We ran r2SCAN+rVV10 on the ligand transfer O* + PCl3 → O-PCl2* + Cl*, which hands Cl to a top Mg atom (originally bonded to 5 O) on clean MgO(100) (1.41 nm² surface cell) (remark: the saddle covers only a later part of the step; the saddle may be that of another motion) and found that its chlorine-magnesium distance in the transition-state geometry, for the bond that forms is 2.35 angstrom, its phosphorus-oxygen distance in the transition-state geometry, for the bond that forms is 1.60 angstrom, its interatomic P-Cl distance in the activated complex (bond cleaved by the reaction) is 4.99 angstrom and its lower limit of the imaginary vibrational frequency at the transition state is 37 1/cm.